Computed values

Crystal	Symmetry	Theory	Result
YPaO4	P4/mmm	HSE	calculated smallest direct gap 4.34 eV
Rb4MgHgTe4	I222	GGA-PBE	average volume per atom 42.8 Å^3/atom